r2SCAN gives Mn [P4132] a free-carrier plasma frequency of 0.86 eV, an rms band velocity at the Fermi level of 1.24 ×10⁵ m/s and a resistivity–mean free path product (ρλ) of 88.2 ×10⁻¹⁶ Ω m². r2SCAN predicts that Sn3CuY [#57] has a free-carrier plasma frequency of 4.16 eV, an rms band velocity at the Fermi level of 5.94 ×10⁵ m/s, a resistivity–mean free path product (ρλ) of 18.6 ×10⁻¹⁶ Ω m², a lowest free-carrier plasma energy of 3.17 eV, an ωp,max of 4.62 eV and a ρλ product along the best axis of 15.8 ×10⁻¹⁶ Ω m². r2SCAN predicts that Ni5Mn [#123] has a free-carrier plasma frequency of 2.82 eV, an rms band velocity at the Fermi level of 1.84 ×10⁵ m/s, a resistivity–mean free path product (ρλ) of 13.4 ×10⁻¹⁶ Ω m², a lowest free-carrier plasma energy of 1.77 eV, an ωp,max of 3.22 eV and a ρλ product along the best axis of 10.2 ×10⁻¹⁶ Ω m². r2SCAN gives In5RhPa [#123] a free-carrier plasma frequency of 3.28 eV, an rms band velocity at the Fermi level of 4.15 ×10⁵ m/s, a resistivity–mean free path product (ρλ) of 21.2 ×10⁻¹⁶ Ω m², a lowest free-carrier plasma energy of 2.12 eV, an ωp,max of 3.73 eV and a ρλ product along the best axis of 17.0 ×10⁻¹⁶ Ω m². r2SCAN gives ZnIrTiSc [#216] a free-carrier plasma frequency of 2.34 eV, an rms band velocity at the Fermi level of 2.59 ×10⁵ m/s and a resistivity–mean free path product (ρλ) of 24.9 ×10⁻¹⁶ Ω m². r2SCAN predicts that LaYMn2Si4 [Pm] has a free-carrier plasma frequency of 2.20 eV, an rms band velocity at the Fermi level of 2.80 ×10⁵ m/s, a resistivity–mean free path product (ρλ) of 30.4 ×10⁻¹⁶ Ω m², a lowest free-carrier plasma energy of 1.89 eV, an ωp,max of 2.50 eV and a ρλ product along the best axis of 25.3 ×10⁻¹⁶ Ω m². r2SCAN gives Ga3Ti [#221] a free-carrier plasma frequency of 6.80 eV, an rms band velocity at the Fermi level of 7.37 ×10⁵ m/s and a resistivity–mean free path product (ρλ) of 8.45 ×10⁻¹⁶ Ω m². r2SCAN predicts that Pd6SrSiAs3 [#187] has a free-carrier plasma frequency of 3.25 eV, an rms band velocity at the Fermi level of 3.42 ×10⁵ m/s, a resistivity–mean free path product (ρλ) of 17.8 ×10⁻¹⁶ Ω m², a lowest free-carrier plasma energy of 3.18 eV, an ωp,max of 3.38 eV and a ρλ product along the best axis of 15.7 ×10⁻¹⁶ Ω m². r2SCAN gives Sr2LaAg6 [P6/mmm] a free-carrier plasma frequency of 3.73 eV, an rms band velocity at the Fermi level of 5.10 ×10⁵ m/s, a resistivity–mean free path product (ρλ) of 19.8 ×10⁻¹⁶ Ω m², a lowest free-carrier plasma energy of 3.15 eV, an ωp,max of 3.98 eV and a ρλ product along the best axis of 17.9 ×10⁻¹⁶ Ω m². r2SCAN gives CoHfB3 [#63] a free-carrier plasma frequency of 2.52 eV, an rms band velocity at the Fermi level of 3.94 ×10⁵ m/s, a resistivity–mean free path product (ρλ) of 32.6 ×10⁻¹⁶ Ω m², a lowest free-carrier plasma energy of 2.31 eV, an ωp,max of 2.76 eV and a ρλ product along the best axis of 26.2 ×10⁻¹⁶ Ω m². r2SCAN+U predicts that WBiO2 [#166] has a free-carrier plasma frequency of 5.77 eV, an rms band velocity at the Fermi level of 12.8 ×10⁵ m/s, a resistivity–mean free path product (ρλ) of 19.7 ×10⁻¹⁶ Ω m², a lowest free-carrier plasma energy of 1.08 eV, an ωp,max of 7.02 eV and a ρλ product along the best axis of 13.5 ×10⁻¹⁶ Ω m². r2SCAN predicts that Ce4TiO4S4 [C2/m] has a free-carrier plasma frequency of 0.49 eV, an rms band velocity at the Fermi level of 0.50 ×10⁵ m/s, a resistivity–mean free path product (ρλ) of 130 ×10⁻¹⁶ Ω m², a lowest free-carrier plasma energy of 0.19 eV, an ωp,max of 0.75 eV and a ρλ product along the best axis of 71.3 ×10⁻¹⁶ Ω m². r2SCAN predicts that In5Mn2Zr4 [#10] has a free-carrier plasma frequency of 2.98 eV, an rms band velocity at the Fermi level of 3.81 ×10⁵ m/s, a resistivity–mean free path product (ρλ) of 23.0 ×10⁻¹⁶ Ω m², a lowest free-carrier plasma energy of 1.98 eV, an ωp,max of 4.10 eV and a ρλ product along the best axis of 13.2 ×10⁻¹⁶ Ω m². r2SCAN gives BaNiRuAs2 [I-4m2] a free-carrier plasma frequency of 3.69 eV, an rms band velocity at the Fermi level of 3.90 ×10⁵ m/s, a resistivity–mean free path product (ρλ) of 15.5 ×10⁻¹⁶ Ω m², a lowest free-carrier plasma energy of 3.01 eV, an ωp,max of 3.99 eV and a ρλ product along the best axis of 12.9 ×10⁻¹⁶ Ω m². r2SCAN predicts that YCuZnSi2 [I-4m2] has a free-carrier plasma frequency of 3.73 eV, an rms band velocity at the Fermi level of 5.73 ×10⁵ m/s, a resistivity–mean free path product (ρλ) of 22.0 ×10⁻¹⁶ Ω m², a lowest free-carrier plasma energy of 3.71 eV, an ωp,max of 3.74 eV and a ρλ product along the best axis of 20.6 ×10⁻¹⁶ Ω m². r2SCAN gives ZrPdGa [P63/mmc] a free-carrier plasma frequency of 3.73 eV, an rms band velocity at the Fermi level of 4.40 ×10⁵ m/s, a resistivity–mean free path product (ρλ) of 17.2 ×10⁻¹⁶ Ω m², a lowest free-carrier plasma energy of 3.37 eV, an ωp,max of 4.35 eV and a ρλ product along the best axis of 11.7 ×10⁻¹⁶ Ω m². r2SCAN predicts that Al3Ga4 [#12] has a free-carrier plasma frequency of 9.19 eV, an rms band velocity at the Fermi level of 12.6 ×10⁵ m/s, a resistivity–mean free path product (ρλ) of 7.81 ×10⁻¹⁶ Ω m², a lowest free-carrier plasma energy of 8.59 eV, an ωp,max of 9.68 eV and a ρλ product along the best axis of 7.33 ×10⁻¹⁶ Ω m². r2SCAN+U predicts that Ni2PtUO8 [Cmmm] has a free-carrier plasma frequency of 1.58 eV, an rms band velocity at the Fermi level of 2.69 ×10⁵ m/s, a resistivity–mean free path product (ρλ) of 55.2 ×10⁻¹⁶ Ω m², a lowest free-carrier plasma energy of 1.27 eV, an ωp,max of 1.92 eV and a ρλ product along the best axis of 38.4 ×10⁻¹⁶ Ω m². r2SCAN gives Sn6Fe4La [#121] a free-carrier plasma frequency of 3.13 eV, an rms band velocity at the Fermi level of 4.59 ×10⁵ m/s, a resistivity–mean free path product (ρλ) of 26.4 ×10⁻¹⁶ Ω m², a lowest free-carrier plasma energy of 2.85 eV, an ωp,max of 3.26 eV and a ρλ product along the best axis of 25.7 ×10⁻¹⁶ Ω m². r2SCAN gives AlCaGe [#187] a free-carrier plasma frequency of 2.44 eV, an rms band velocity at the Fermi level of 4.74 ×10⁵ m/s, a resistivity–mean free path product (ρλ) of 40.8 ×10⁻¹⁶ Ω m², a lowest free-carrier plasma energy of 1.66 eV, an ωp,max of 2.75 eV and a ρλ product along the best axis of 32.4 ×10⁻¹⁶ Ω m². r2SCAN gives Zn2Ag12Ca5 [#12] a free-carrier plasma frequency of 3.98 eV, an rms band velocity at the Fermi level of 5.83 ×10⁵ m/s, a resistivity–mean free path product (ρλ) of 19.4 ×10⁻¹⁶ Ω m², a lowest free-carrier plasma energy of 3.25 eV, an ωp,max of 4.53 eV and a ρλ product along the best axis of 15.3 ×10⁻¹⁶ Ω m². r2SCAN predicts that Pu2HgO2 [#139] has a free-carrier plasma frequency of 2.08 eV, an rms band velocity at the Fermi level of 1.99 ×10⁵ m/s, a resistivity–mean free path product (ρλ) of 33.7 ×10⁻¹⁶ Ω m², a lowest free-carrier plasma energy of 0.84 eV, an ωp,max of 2.48 eV and a ρλ product along the best axis of 25.7 ×10⁻¹⁶ Ω m². r2SCAN predicts that TiCo3H [Pm-3m] has a free-carrier plasma frequency of 3.57 eV, an rms band velocity at the Fermi level of 3.01 ×10⁵ m/s, a resistivity–mean free path product (ρλ) of 14.0 ×10⁻¹⁶ Ω m² and a spin polarization of the current of -30 %. r2SCAN gives SrIr3B2 [P6/mmm] a free-carrier plasma frequency of 4.00 eV, an rms band velocity at the Fermi level of 7.10 ×10⁵ m/s, a resistivity–mean free path product (ρλ) of 22.8 ×10⁻¹⁶ Ω m², a lowest free-carrier plasma energy of 3.86 eV, an ωp,max of 4.08 eV and a ρλ product along the best axis of 22.3 ×10⁻¹⁶ Ω m².